First-principles data

| compound | case | theory | remark | result |
|---|---|---|---|---|
| cubic diamond (Fd-3m) with 3.12% substitution of C by Te (dopant density 5.5×10²¹ cm⁻³) | neutral impurities periodically arranged on sites of 3m symmetry, undoped crystal's r2SCAN cell dimensions, no spin-orbit interaction | HSE06 on r2SCAN geometries | not checked against measurements; another form is close in energy, and other methods may prefer it; the conduction band edge is ill-defined | doping-induced shift of the lowest level of the split conduction band edge -1.217 eV; spectral weight (split conduction band edge, lowest level) 54 %; doping-induced energy shift of the second level from the bottom of the split CB edge manifold 0.008 eV; spectral weight of the second-lowest CBM-derived level 34 % |
| SiGe (F-43m) with O replacing 1.56% of the Ge atoms (3.7×10²⁰ cm⁻³) | ordered alloy, periodic array of neutral dopants, at the undoped r2SCAN lattice, site symmetry mm2, no spin-orbit coupling | LAK on r2SCAN geometries | not checked against measurements | doping-induced shift of the lowest level of the split conduction band edge -0.045 eV; spectral weight (split conduction band edge, lowest level) 78 %; doping-induced energy shift of the second level from the bottom of the split CB edge manifold 0.079 eV; spectral weight of the second-lowest CBM-derived level 13 %; shift of the third-lowest component of the split CBM relative to the undoped CBM 0.371 eV; spectral weight of the third-lowest level into which the conduction band edge splits 7 % |
| In-site-doped In2O3 (Ia-3) with [Se]/([Se] + [In]) = 3.12% (9.5×10²⁰ cm⁻³) | neutral dopant in a periodic supercell, site coordinated by 6 O, undoped r2SCAN lattice parameters, site symmetry 1, without SOC | LAK on r2SCAN geometries | not checked against measurements; another form is close in energy, and other methods may prefer it | doping-induced shift of the lowest level of the split conduction band edge -1.539 eV; spectral weight (split conduction band edge, lowest level) 13 %; doping-induced energy shift of the second level from the bottom of the split CB edge manifold 0.166 eV; spectral weight of the second-lowest CBM-derived level 81 % |
| ZnSe (F-43m) with Ga replacing 3.12% of the Zn atoms (6.9×10²⁰ cm⁻³) | neutral dopants in a periodic supercell, undoped r2SCAN lattice parameters, without SOC | LAK on r2SCAN geometries | not checked against measurements; its carriers are neither clearly free nor bound; the conduction band edge is ill-defined | energy change from undoped to doped crystal for the lowest majority-spin sublevel of the conduction band minimum -0.437 eV; spectral weight of the lowest sublevel of the split conduction band edge (majority spin) 51 %; doping-induced shift of the second-lowest sublevel of the split conduction band edge (majority spin) 0.284 eV; w2 of the split conduction band minimum (majority spin) 47 % |
| F-43m AlSb with [Se_Sb] = 1.1×10²¹ cm⁻³ (6.25% of Sb sites) | without spin-orbit coupling, r2SCAN+rVV10 cell size and shape kept as before doping, periodically spaced neutral dopants | r2SCAN | not checked against measurements | doping-induced shift of the lowest level of the split conduction band edge -0.143 eV; spectral weight (split conduction band edge, lowest level) 63 %; doping-induced energy shift of the second level from the bottom of the split CB edge manifold 0.099 eV; spectral weight of the second-lowest CBM-derived level 32 % |
| MoSe2 (2H polytype, P63/mmc) containing 3.2×10²⁰ Br atoms per cm³ on 1% of its Se lattice sites | ordered uncharged dopants in a bulk layered crystal, r2SCAN+rVV10-optimized lattice of the undoped material, spin-orbit effects ignored | TASK on r2SCAN+rVV10 geometries | not checked against measurements; its carriers are neither clearly free nor bound; the conduction band edge is ill-defined | energy change from undoped to doped crystal for the lowest majority-spin sublevel of the conduction band minimum -0.132 eV; spectral weight of the lowest sublevel of the split conduction band edge (majority spin) 36 %; doping-induced shift of the second-lowest sublevel of the split conduction band edge (majority spin) -0.001 eV; w2 of the split conduction band minimum (majority spin) 48 %; shift upon doping of the third-lowest split CB-edge level, spin-majority 0.078 eV; majority-spin spectral weight of the third-lowest level of the split bottom of the conduction band 8 % |
| ZnO (P63mc) with Pb on 6.25% of the Zn sites (2.6×10²¹ cm⁻³) | periodic array of neutral dopants, at the undoped r2SCAN lattice, no spin-orbit coupling | LAK on r2SCAN geometries | not checked against measurements; the conduction band edge is ill-defined | doping-induced shift of the lowest level of the split conduction band edge -1.715 eV; spectral weight (split conduction band edge, lowest level) 8 %; doping-induced energy shift of the second level from the bottom of the split CB edge manifold -1.430 eV; spectral weight of the second-lowest CBM-derived level 34 %; shift of the third-lowest component of the split CBM relative to the undoped CBM 0.923 eV; spectral weight of the third-lowest level into which the conduction band edge splits 50 % |
| MgZnO2 (Pmc21) with Sn on 12.5% of the Mg sites (2.6×10²¹ cm⁻³) | ordered alloy, periodic array of neutral dopants, at the undoped r2SCAN lattice, no spin-orbit coupling | TASK on r2SCAN geometries | not checked against measurements; the host is distorted throughout the cell; the conduction band edge is ill-defined | doping-induced shift of the lowest level of the split conduction band edge -2.661 eV; spectral weight (split conduction band edge, lowest level) 31 %; doping-induced energy shift of the second level from the bottom of the split CB edge manifold 0.841 eV; spectral weight of the second-lowest CBM-derived level 62 % |